Computed values

[r2SCAN+rVV10] bare Ru(0001), (2,4-dimethylpentadienyl)(ethylcyclopentadienyl)ruthenium adsorbed on a full inhibitor layer of (dimethylamino)trimethylsilane (bound by SiMe3(NMe2) → SiC5H14N* + ½ H2; 1.9 per nm²), less one molecule per cell,, 1.57 nm² cell: d_min(H_molecule–Ru_surface) = 2.04 Å, height of the precursor Ru atom above the topmost heavy atom of the undisturbed layer = -0.2 Å, q_Bader of the adsorbed molecule = -0.04 e